First-principles data

1. rutile TiO2 (P4_2/mnm, #136), substitutional palladium impurity at the titanium site, net charge +2, S = 1 spin state, roughly Cs-symmetric: DD-PBE0 on HSE06 geometries (remark: a lower, rearranged state exists) total spin-up minus spin-down population of the O atoms 1.92 electrons, total spin-up minus spin-down population of the Pd atoms 0.19 electrons, total spin-up minus spin-down population of the Ti atoms -0.12 electrons
2. ZnO, substitutional rhodium impurity at the zinc site, defect charge +1, total spin 1, approximate point group C3v: r2SCAN on HSE06 geometries total spin-up minus spin-down population of the O atoms 0.55 electrons, total spin-up minus spin-down population of the Rh atoms 1.40 electrons, total spin-up minus spin-down population of the Zn atoms 0.06 electrons